Calculated properties

ScBi (P6_3/mmc, hexagonal) was studied in r2SCAN+rVV10, where its density equals 7.73 g/cm³, its cohesive energy equals 4.24 eV/atom and its states at Fermi level equals 0.20 per eV per atom.